First-principles data

## HgY2O4 in Fd-3m, #227
r2SCANh results
calculated direct band gap: 2.59 eV
calculated E_gap with SO coupling: 2.54 eV
crystallographic density Dx: 6.68 g/cc
formation energy with respect to competing phases: 122 meV/atom

## EuF2 in Fm-3m
r2SCAN meta-GGA results
bulk modulus B: 77 GPa
expt.: bulk modulus = 64.4 GPa (fluorite, 300 K, adiabatic, ultrasonic pulse)

## CoZrP in Pnma, #62
r2SCAN meta-GGA results
calculated electronic band gap: 0.0 eV

## Ag2SiSe3 in P21/c, #14
r2SCAN meta-GGA results
mean atomic volume: 24 Å³/atom

## La7Rh5 in C2/m
a learned potential, harmonic, on a structure that the potential relaxed and DFT didn't results
lowest zone-center optical phonon frequency (MLIP, imaginary shown as negative): 26 cm-1
ω_max(Γ) (MLIP, no LO-TO splitting): 148 cm-1
phonon ω_min over cell-doubling q (ML potential, < 0 if imaginary): 17 cm-1
largest imaginary phonon frequency from a machine-learning potential (given as negative, 0 if none): 0 cm-1
phonon ω_max (MLIP): 154 cm-1
average vibrational frequency calculated with a machine-learned force field: 91 cm-1

## ZrAg3Te4 in P-43m, #215, (311)-oriented surface
r2SCAN meta-GGA results
surface energy γ: 0.4 J m-2

## Mn3NiLi2O8 in R-3m, #166
r2SCAN+U results
bulk modulus B: 133 GPa

## Sr4GeP4 in P-43n, #218
r2SCAN+rVV10 results
r2SCAN-BTE κl ∥ a at 300 K: 3.41 W m-1 K-1
phonon thermal conductivity along b at 300 K from r²SCAN Boltzmann transport calculations: 3.41 W m-1 K-1
lattice thermal conductivity along the c axis at 300 K (BTE, r2SCAN): 3.41 W m-1 K-1
κ-weighted median phonon MFP (r2SCAN, BTE, 300 K): 138.1 nm
direction-averaged phonon thermal conductivity of the isotopically pure crystal at 300 K from the Boltzmann transport equation with r2SCAN: 3.41 W m-1 K-1
r2SCAN BTE 4ph share of heat-carrying phonon scattering at T = 300 K: 3.0 %

## CdMg2Te3 in Cc, #9
Boltzmann equation in the hybrid HSE06 results
κph anisotropy ratio (max/min, 300 K, HSE06-BTE): 1.15
smallest eigenvalue of κ_lat (HSE06, phonon BTE, T = 300 K): 5.05 W m-1 K-1
HSE06 mean relative line width of the phonon modes at 300 K from the Peierls-Boltzmann equation: 1.10 %
average lattice thermal conductivity at 300 K (HSE06): 5.3 W m-1 K-1

## Au5Si2 in Cmcm, #63
r2SCAN, from the optical spectrum results
free-carrier plasma frequency ωp: 5.70 eV

## Zr5AlSn2 in I4/mcm, (100) surface
DFT (PBEsol) results
work function: 4.1 eV

## Y2MoRu3 in P63/mmc
linear response in r2SCAN results
electron-phonon mass enhancement parameter λ at the r2SCAN level: 0.71

## tricalcium borate in Pnnm, #58, temperature: 300
r2SCAN meta-GGA results
maximum directional lattice thermal conductivity at 300 K from the Boltzmann transport equation with r2SCAN: 7.91 W m-1 K-1
direction-averaged phonon thermal conductivity of the isotopically pure crystal at 300 K from the Boltzmann transport equation with r2SCAN: 7.28 W m-1 K-1
r2SCAN BTE 4ph share of heat-carrying phonon scattering at T = 300 K: 6.0 %
κ-weighted median phonon MFP (r2SCAN, BTE, 300 K): 31.0 nm
r2SCAN-BTE κl ∥ a at 300 K: 6.85 W m-1 K-1
phonon thermal conductivity along b at 300 K from r²SCAN Boltzmann transport calculations: 7.91 W m-1 K-1

## Tc2Si in Pnma, #62
r2SCAN meta-GGA results
crystallographic density Dx: 8.96 g/cc
formation energy with respect to competing phases: 154 meV/atom
cohesion energy: 6.00 eV/atom
DOS at EF: 0.78 per eV per atom

## eta2-AlCu in C2/m, #12
r2SCAN meta-GGA results
magnetization M: 0.0 Bohr magnetons per atom

## NiCuSbS3 in P212121, #19, temperature: 600, carriers: electrons, doping: 19
strained cells' stresses (r2SCAN+rVV10) results
longitudinal modulus used as AMSET input: 99 GPa

## K2MnCr2S6 in C2/m, temperature: 300, mass of: K, mass: 137.3
Boltzmann equation in r2SCAN, with K's mass set to 137.3 results
remark: without scattering by spins
Tr(κph)/3 at T = 300 K from the phonon Boltzmann equation at the r2SCAN level, with one atomic species assigned a different mass: 4.57 W m-1 K-1
largest principal value of the r2SCAN BTE lattice thermal conductivity tensor at 300 K with the mass of one element artificially altered: 6.50 W m-1 K-1
smallest principal component of the lattice thermal conductivity tensor at 300 K from the Boltzmann transport equation with r²SCAN and a modified mass for one element: 1.35 W m-1 K-1
lattice thermal conductivity anisotropy κ_max/κ_min at 300 K with one element's mass changed (BTE, r2SCAN): 4.82
mean phonon thermal conductivity of the isotopically pure crystal at 300 K from the Boltzmann transport equation in r2SCAN, with the mass of one element altered: 4.63 W m-1 K-1
r2SCAN phonon thermal conductivity in the a direction at 300 K from Boltzmann transport theory with one element's mass artificially altered: 6.50 W m-1 K-1

## Pd4SrP2 in P42/mnm, #136, (211)-oriented surface
r2SCAN meta-GGA results
work function: 3.9 eV

## Sc3SiC in Pm-3m
r2SCAN meta-GGA results
magnetization M: 0.0 Bohr magnetons per atom

## Sn2Cu4Sr in I4/mcm, #140
r2SCAN meta-GGA results
bulk modulus B: 84 GPa

## PtSbTe in P3m1, #156
rev-vdW-DF2 results
magnetization M: 0.0 Bohr magnetons per atom

## Pt3MgO6 in Cmmm, #65
r2SCAN meta-GGA results
crystallographic density Dx: 10.46 g/cc
formation energy with respect to competing phases: -42 meV/atom
cohesion energy: 4.71 eV/atom

## Sc3IrO in Cmcm
the bands' velocities (r2SCAN, with PBEsol's spin-orbit correction) results
unscreened plasma frequency ωp from the r²SCAN functional: 2.04 eV

## Al2Ti3 in R-3m, #166, (20-25)-oriented surface
r2SCAN meta-GGA results
work function: 3.6 eV

## tetragonal PbTiO3 in P4mm
DFT (PBEsol) results
crystallographic density Dx: 7.92 g/cc
formation energy with respect to competing phases: -32 meV/atom
expt.: density = 7.82 g/cm³ (macedonite, tetragonal, natural mineral)

## SnCrTlS4 in Pm, #6
HSE06 hybrid DFT results
calculated electronic band gap: 1.2 eV

## LaKTe2 in R-3m, #166
HSE06 hybrid DFT results
calculated direct band gap: 2.85 eV
calculated E_gap with SO coupling: 1.96 eV
crystallographic density Dx: 4.58 g/cc
formation energy with respect to competing phases: -97 meV/atom

## FeNiCsF6 in Imma, #74
r2SCAN+U results
magnetization M: 0.3 Bohr magnetons per atom

## AlSbO3 in R3m, #160
PBEsol, with HSE06's band energies results
magnitude of the Seebeck coefficient at an electron concentration of 10¹⁸ cm⁻³ in that model: 450 uV/K
electron density-of-states effective mass (HSE06): 0.95 m_0

## ZrHfCO in R3m, #160
r2SCAN meta-GGA results
formation energy: -2.0 eV/atom

## Gd6C3Cl5 in C2/m, #12
r2SCAN meta-GGA results
bulk modulus B: 52 GPa

## Hf5C4O in C2/m, #12
linear response in r2SCAN results
electron-phonon interaction constant λ: 0.44